DFT results

argutite (GeO2), Va_Ge-mediated W_Ge diffusion, path: the lowest for long-range travel along one line, charge -2
functional: DFT-PBEsol
remark: not checked against measurements
lowest principal value of the migration dipole tensor, P_saddle − ⟨P_ground⟩ with the ground state averaged over its orientations (positive when it dilates the lattice): 0.5 eV
middle principal value of the elastic dipole difference between the transition state and the orientational average of the ground state, positive for expansion: 5.9 eV
maximum eigenvalue of the elastic dipole difference P_saddle − ⟨P_gs⟩, with ⟨ ⟩ the average over orientations (positive = expansive): 26.6 eV

sinoite (Si2N2O), interstitial W diffusion, path: the lowest for long-range travel along one line, charge +2
functional: DFT-PBEsol
remark: a change of spin could lower the barrier; the supercell may bias an open shell's anisotropy; not checked against measurements
lowest principal value of the migration dipole tensor, P_saddle − ⟨P_ground⟩ with the ground state averaged over its orientations (positive when it dilates the lattice): -0.1 eV
middle principal value of the elastic dipole difference between the transition state and the orientational average of the ground state, positive for expansion: 4.6 eV
maximum eigenvalue of the elastic dipole difference P_saddle − ⟨P_gs⟩, with ⟨ ⟩ the average over orientations (positive = expansive): 10.7 eV

zincblende ZnS, interstitial Ni diffusion, path: the lowest for long-range travel, charge 0
functional: DFT-PBEsol
remark: not checked against measurements
lowest principal value of the migration dipole tensor, P_saddle − ⟨P_ground⟩ with the ground state averaged over its orientations (positive when it dilates the lattice): -1.9 eV
middle principal value of the elastic dipole difference between the transition state and the orientational average of the ground state, positive for expansion: -1.4 eV
maximum eigenvalue of the elastic dipole difference P_saddle − ⟨P_gs⟩, with ⟨ ⟩ the average over orientations (positive = expansive): 4.0 eV

tetragonal HfSiO4 [I4_1/amd, #141], interstitial Ni diffusion, path: the lowest for long-range travel along one line, charge +2
functional: DFT-PBEsol
remark: the supercell may bias an open shell's anisotropy; not checked against measurements
lowest principal value of the migration dipole tensor, P_saddle − ⟨P_ground⟩ with the ground state averaged over its orientations (positive when it dilates the lattice): -1.2 eV
middle principal value of the elastic dipole difference between the transition state and the orientational average of the ground state, positive for expansion: 2.7 eV
maximum eigenvalue of the elastic dipole difference P_saddle − ⟨P_gs⟩, with ⟨ ⟩ the average over orientations (positive = expansive): 5.9 eV

cubic CaF2 [Fm-3m, #225], interstitial In diffusion, path: the lowest for long-range travel, charge +1
functional: DFT (r2SCAN)
remark: depends on the cell's size; a rival form or path lies close; not checked against measurements
lowest principal value of the migration dipole tensor, P_saddle − ⟨P_ground⟩ with the ground state averaged over its orientations (positive when it dilates the lattice): -6.7 eV
middle principal value of the elastic dipole difference between the transition state and the orientational average of the ground state, positive for expansion: -3.0 eV
maximum eigenvalue of the elastic dipole difference P_saddle − ⟨P_gs⟩, with ⟨ ⟩ the average over orientations (positive = expansive): 9.0 eV

rutile SnO2 [P4_2/mnm, #136], interstitial vanadium diffusion, path: the lowest for long-range travel along one line, charge +4
functional: DFT (r2SCAN)
remark: the supercell may bias an open shell's anisotropy; not checked against measurements
lowest principal value of the migration dipole tensor, P_saddle − ⟨P_ground⟩ with the ground state averaged over its orientations (positive when it dilates the lattice): 3.2 eV
middle principal value of the elastic dipole difference between the transition state and the orientational average of the ground state, positive for expansion: 4.3 eV
maximum eigenvalue of the elastic dipole difference P_saddle − ⟨P_gs⟩, with ⟨ ⟩ the average over orientations (positive = expansive): 4.3 eV

face-centered cubic Au, Va_Au-mediated Zn_Au diffusion, path: the lowest for long-range travel
functional: DFT (r2SCAN)
remark: a rival form or path lies close; the same calculation in PBEsol missed its lab check
lowest principal value of the migration dipole tensor, P_saddle − ⟨P_ground⟩ with the ground state averaged over its orientations (positive when it dilates the lattice): 0.7 eV
middle principal value of the elastic dipole difference between the transition state and the orientational average of the ground state, positive for expansion: 1.1 eV
maximum eigenvalue of the elastic dipole difference P_saddle − ⟨P_gs⟩, with ⟨ ⟩ the average over orientations (positive = expansive): 4.5 eV

ZB InP, interstitial Sb diffusion, path: the lowest for long-range travel, charge +3
functional: DFT (r2SCAN)
remark: a rival form or path lies close; this method missed its lab check
lowest principal value of the migration dipole tensor, P_saddle − ⟨P_ground⟩ with the ground state averaged over its orientations (positive when it dilates the lattice): -5.0 eV
middle principal value of the elastic dipole difference between the transition state and the orientational average of the ground state, positive for expansion: -4.6 eV
maximum eigenvalue of the elastic dipole difference P_saddle − ⟨P_gs⟩, with ⟨ ⟩ the average over orientations (positive = expansive): 6.4 eV

BN [F-43m], Zn migration by the interstitial mechanism, path: the lowest for long-range travel, charge 0
functional: DFT (r2SCAN)
remark: not checked against measurements
lowest principal value of the migration dipole tensor, P_saddle − ⟨P_ground⟩ with the ground state averaged over its orientations (positive when it dilates the lattice): -24.5 eV
middle principal value of the elastic dipole difference between the transition state and the orientational average of the ground state, positive for expansion: -4.8 eV
maximum eigenvalue of the elastic dipole difference P_saddle − ⟨P_gs⟩, with ⟨ ⟩ the average over orientations (positive = expansive): 15.9 eV

C-type Sc2O3, interstitial La diffusion, path: the lowest for long-range travel, charge +3
functional: DFT-PBEsol
remark: a rival form or path lies close; not checked against measurements
lowest principal value of the migration dipole tensor, P_saddle − ⟨P_ground⟩ with the ground state averaged over its orientations (positive when it dilates the lattice): 2.1 eV
middle principal value of the elastic dipole difference between the transition state and the orientational average of the ground state, positive for expansion: 8.1 eV
maximum eigenvalue of the elastic dipole difference P_saddle − ⟨P_gs⟩, with ⟨ ⟩ the average over orientations (positive = expansive): 12.0 eV

B1 ZrN, Va_Zr-mediated Ag_Zr diffusion, path: the lowest for long-range travel
functional: DFT-PBEsol
remark: a rival form or path lies close; not checked against measurements
lowest principal value of the migration dipole tensor, P_saddle − ⟨P_ground⟩ with the ground state averaged over its orientations (positive when it dilates the lattice): 1.6 eV
middle principal value of the elastic dipole difference between the transition state and the orientational average of the ground state, positive for expansion: 10.6 eV
maximum eigenvalue of the elastic dipole difference P_saddle − ⟨P_gs⟩, with ⟨ ⟩ the average over orientations (positive = expansive): 22.2 eV

wurtzite BeO [P6_3mc, #186], interstitial Li diffusion, path: the lowest for long-range travel within one plane, charge +1
functional: DFT-PBEsol
remark: not checked against measurements
lowest principal value of the migration dipole tensor, P_saddle − ⟨P_ground⟩ with the ground state averaged over its orientations (positive when it dilates the lattice): 0.4 eV
middle principal value of the elastic dipole difference between the transition state and the orientational average of the ground state, positive for expansion: 0.4 eV
maximum eigenvalue of the elastic dipole difference P_saddle − ⟨P_gs⟩, with ⟨ ⟩ the average over orientations (positive = expansive): 14.6 eV

B3 AlAs, interstitial Br diffusion, path: the lowest for long-range travel, charge +1
functional: DFT (r2SCAN)
remark: not checked against measurements
lowest principal value of the migration dipole tensor, P_saddle − ⟨P_ground⟩ with the ground state averaged over its orientations (positive when it dilates the lattice): -0.2 eV
middle principal value of the elastic dipole difference between the transition state and the orientational average of the ground state, positive for expansion: -0.2 eV
maximum eigenvalue of the elastic dipole difference P_saddle − ⟨P_gs⟩, with ⟨ ⟩ the average over orientations (positive = expansive): 7.0 eV

cubic BAs [F-43m], Zr migration by the vacancy mechanism, path: the lowest for long-range travel, on B's site, paired with a vacancy of B, charge -2
functional: hybrid DFT (HSE06)
remark: a rival form or path lies close; not checked against measurements
lowest principal value of the migration dipole tensor, P_saddle − ⟨P_ground⟩ with the ground state averaged over its orientations (positive when it dilates the lattice): -19.6 eV
middle principal value of the elastic dipole difference between the transition state and the orientational average of the ground state, positive for expansion: -0.1 eV
maximum eigenvalue of the elastic dipole difference P_saddle − ⟨P_gs⟩, with ⟨ ⟩ the average over orientations (positive = expansive): 17.6 eV

hexagonal La2O3 [P-3m1], Pd migration by the interstitial mechanism, path: the lowest for long-range travel within one plane, charge +2
functional: hybrid DFT (HSE06)
remark: a rival form or path lies close; not checked against measurements
lowest principal value of the migration dipole tensor, P_saddle − ⟨P_ground⟩ with the ground state averaged over its orientations (positive when it dilates the lattice): -1.7 eV
middle principal value of the elastic dipole difference between the transition state and the orientational average of the ground state, positive for expansion: 0.3 eV
maximum eigenvalue of the elastic dipole difference P_saddle − ⟨P_gs⟩, with ⟨ ⟩ the average over orientations (positive = expansive): 11.4 eV

3C-SiC [F-43m, #216], interstitial S diffusion, path: the lowest for long-range travel, charge 0
functional: DFT-PBEsol
remark: depends on the cell's size; not checked against measurements
lowest principal value of the migration dipole tensor, P_saddle − ⟨P_ground⟩ with the ground state averaged over its orientations (positive when it dilates the lattice): -13.7 eV
middle principal value of the elastic dipole difference between the transition state and the orientational average of the ground state, positive for expansion: 7.1 eV
maximum eigenvalue of the elastic dipole difference P_saddle − ⟨P_gs⟩, with ⟨ ⟩ the average over orientations (positive = expansive): 9.7 eV